DFT results

gas-phase ion-pair formation e⁻ + Hf(CF3)(OMe)3 → Hf(CF3)(OMe)2⁺ (rearranged) + OCH3⁻ + e⁻
functional: ωB97M-V//ωB97X-D3(BJ)
remark: not checked against measurements
0 K thermochemical limit for the reaction: 8.73 eV

aqueous cleavage of the Si-Sb bond of SiH2(OH)-SbH2 (a cluster model of antimony-doped silicon) by HF, with 3 extra explicit water molecules and 1 M etchant, via an associative route
functional: r2SCAN-D4/SMD//B3LYP-D4
remark: this method missed its lab check; in ωB97M-V/SMD it lies below a neighboring minimum, so is no barrier from that side
G_rel(TS2) at 25 °C (Si–Sb bond rupture, isolated reactants = 0): 46.2 kJ mol⁻¹
G_rel of the 3rd TS (H transfer, T = 25 °C, zero at separated reactants): 23.0 kJ mol⁻¹

AlN(0001) with three NH2 and one NH3 per four surface Al atoms, reaction N-H* + Ru(EtCp)(NC4H4) → N-Ru(NC4H4)* + EtCpH (Ru(EtCp)(NC4H4) = (ethylcyclopentadienyl)(pyrrolyl)ruthenium), cell footprint 1.00 nm²
functional: r2SCAN+rVV10
remark: a structure isn't fully relaxed; the polar slab has an unscreened field
final-state (FS) bond length of the new Ru–N bond: 2.02 Å

amorphous indium zinc oxide with an atomic In:Zn ratio of 2:1, O atom (neighbours Zn at 1.97 Å (which has 4 O), Zn at 2.03 Å (5 O), In at 2.16 Å (6 O), In at 2.17 Å (6 O); 2.36 Å from the defect) at interstitial H (charge 0; as H on metal; nearest metals Zn at 1.8 Å, Zn at 1.9 Å, Zn at 2.4 Å, In at 2.6 Å and In at 2.9 Å)
functional: HSE06 on r2SCAN geometries
remark: a learned potential made the glass; the structure isn't a minimum in HSE06; this form is never the stable one in HSE06
oxygen-17 isotropic hyperfine coupling (HFC): -21.7 MHz
¹⁷O hyperfine coupling Axx (smallest-magnitude principal value): -8.0 MHz
principal ¹⁷O hyperfine coupling constant of intermediate magnitude: -8.2 MHz
¹⁷O hyperfine tensor eigenvalue of greatest magnitude: -48.9 MHz

bare NiAl(110) vs. a-SiO2, σ(OH) = 4.1 nm⁻², initial uptake of MoCl5 after the inhibitor aniline (100 Pa; a full layer wherever it stays), 10 Pa precursor partial pressure
functional: transition-state theory on optB88-vdW//r2SCAN+rVV10 (no better than guessing on published processes)
remark: r2SCAN+rVV10 missed its lab check on sticking probabilities; first steps on ideal surfaces, not a film's selectivity; one patch of a glass that a learned potential made; the slab has a lower form; this approach missed its lab check on selectivity
log10 of the uptake rate on NiAl(110) over that on SiO2 at 250 °C: 0.0
log10 of the uptake rate on NiAl(110) over that on SiO2 at 400 °C: 0.4
log10 of the uptake rate on NiAl(110) over that on SiO2 at 550 °C: 1.0

the gas-phase dissociative electron attachment e⁻ + C2F5Br → CF2Br + CF3⁻, parent molecule: bromopentafluoroethane
functional: r2SCAN-D4//ωB97X-D3(BJ)
remark: not checked against measurements
0 K thermochemical limit for the reaction: 2.06 eV

isolated Zn⁰–Br⁰ atom pair, lowest electronic state obtained, classical binary collision, repulsive part of the potential only, energy in the centre-of-mass frame
functional: scalar-relativistic r2SCAN
remark: not checked against measurements
transport cross-section σtr at E = 100 eV: 3.79 Å²
transport cross-section σtr at E = 300 eV: 2.38 Å²
transport cross-section σtr at E = 1000 eV: 1.35 Å²
transport cross-section σtr at E = 3000 eV: 0.693 Å²

slab model of the orthorhombic Pca21 HfO2 (101) surface (free-standing, 8 cation layers), polar c axis, +3% in-plane biaxial strain, 1 OH⁻ on the P+ face and 1 H⁺ on the P− face per 39 Å²
functional: r2SCAN+rVV10
remark: not checked against measurements
average M–O_2c bond length on the positive polar face: 1.98 Å
average Bader charge of 2-fold coordinated O on the positive polar surface: -1.23 e
average M–O_3c bond length on the positive polar face: 2.12 Å
average Bader charge of 3-fold coordinated O on the positive polar surface: -1.31 e
mean M–(μ_1-OH) distance on the P+ side: 1.93 Å
mean net charge from Bader analysis of OH with 1 cation neighbour on the polarisation's positive face: -0.63 e